Computed values

| crystal | symmetry | case | method | remark | result |
|---|---|---|---|---|---|
| V15Pt | Pm-3m | neutral V vacancy (site 1 of 4), 32-atom cell | HSE06 | - | electronic DOS in a window of about ±0.4 eV centered on the Fermi energy 0.832 states/eV per atom |
| NbTaBa₂O₆ | Fm-3m, #225 | Fe substituting for Ta, 1 in 4 | r2SCAN | doubtful | electronic DOS in a window of about ±0.4 eV centered on the Fermi energy 0.205 states/eV per atom; total spin moment per cell 2.369 μB |
| Cu₂BaSi | R-3m, #166 | neutral vacancy on the Si sublattice, 32-atom cell | HSE06 | - | electronic DOS in a window of about ±0.4 eV centered on the Fermi energy 0.367 states/eV per atom |
| NbTi₂Hf₃O₁₀ | Cm, #8 | neutral vacancy on the Hf sublattice (site 1 of 3), 48-atom cell | r2SCAN | - | electronic DOS in a window of about ±0.4 eV centered on the Fermi energy 0.146 states/eV per atom; spin polarisation near the Fermi level 59.97 %; total spin moment per cell 5 μB; maximum site-projected spin moment 0.683 μB |
| Cu₄La₂CaSi₄ | Immm, #71 | neutral vacancy on the Cu sublattice (4-fold site), 33-atom cell | r2SCAN+SOC | - | electronic DOS in a window of about ±0.4 eV centered on the Fermi energy 0.440 states/eV per atom |
| Ru2Cl5I | Amm2 | Mn substituting for Ru, 1 in 8 | HSE06 | doubtful: the cells may be in different spin or electronic states, so their differences needn't come from the stated change | electronic DOS in a window of about ±0.4 eV centered on the Fermi energy 0.100 states/eV per atom |
| fluorite-type Sn₂Pt | - | - | vdW-DF-cx | - | electronic DOS in a window of about ±0.4 eV centered on the Fermi energy 0.354 states/eV per atom |
| NiAs-type ScTe | - | Ti substituting for Sc, 1 in 18 | BEEF-vdW | - | electronic DOS in a window of about ±0.4 eV centered on the Fermi energy 0.861 states/eV per atom; spin polarisation near the Fermi level 3.36 %; total spin moment per cell 1.916 μB; maximum site-projected spin moment 1.387 μB |
| AgTi₂Zr₃ | P4/mmm, #123 | - | HISS | - | electronic DOS in a window of about ±0.4 eV centered on the Fermi energy 0.771 states/eV per atom |
| GaCoFeZr | F-43m, #216 | - | LDA | - | electronic DOS in a window of about ±0.4 eV centered on the Fermi energy 0.576 states/eV per atom |
| Hf | Im-3m | - | LAK | - | electronic DOS in a window of about ±0.4 eV centered on the Fermi energy 1.903 states/eV per atom |
| V₃Ti₄C₃N₄ | R3m, #160 | Sn substituting for Ti (site 1 of 4), 8.33% Sn | HSE06 | doubtful: the cells may differ in a second way, such as a distortion that only some of them made, so their differences needn't come from the stated change | electronic DOS in a window of about ±0.4 eV centered on the Fermi energy 0.247 states/eV per atom |